First-principles data

With PET-OMat-S (machine-learned potential), we obtain for the C$_{\mathrm{B}}$ defect in hexagonal IrB (P-6m2, no. 187) (sublattice concentration 1/18) a substitution energy of 2.64 eV.
Calculations on Sr4CdInSi2 (Pmm2) with PBEsol yield a mean density of states in a window of roughly ±0.4 eV centred on E$_F$ of 0.619 states/eV per atom.
With PBEsol, we obtain for the neutral H$_{\mathrm{i}}$ defect in hexagonal Mo$_3$VN$_4$ (P-6m2, no. 187) (32 atoms per supercell, pure elements as reference) a formation energy of 1.03 eV.
With PET-MAD-S 1.6 (machine-learned potential), we obtain for the Ge$_{\mathrm{Sn}}$ defect in A15 SnV$_3$ (sublattice concentration 1/8) a substitution energy of -1.11 eV.
Calculations on a (001)-oriented surface of monoclinic Ni$_2$PtCo$_2$ (C2/m, no. 12) (8.1 Å thick) with HSEsol (remark: doubtful: it includes the strain energy of another functional's geometry) yield a surface energy per unit area of 1.98 J/m².
Calculations on the W$_{\mathrm{Zr}}$ defect in tetragonal InFe$_2$Zr$_2$ (P4/mbm, no. 127) (sublattice concentration 1/12) with HSE06 (remark: doubtful: the cells may be in different spin or electronic states, so their differences needn't come from the stated change) yield a mean density of states in a window of roughly ±0.4 eV centred on E$_F$ of 0.460 states/eV per atom, a spin polarization ratio near the Fermi energy of 0.04 %, a total magnetization of the cell of 25.63 Bohr magnetons and a largest atomic spin magnetic moment of 3.031 Bohr magnetons.
With MACE-MPA-0 (machine-learned potential), we obtain for the Cr$_{\mathrm{Ni}}$ defect in trigonal In$_3$Ni$_2$ (P-3m1, no. 164) (sublattice concentration 1/12) a substitution energy of 1.37 eV.
With SevenNet-l3i5 (machine-learned potential), we obtain for the (001) surface of CaIrInGa2Al (Pmma) (21.3 Å film) a surface energy per unit area of 0.50 J/m².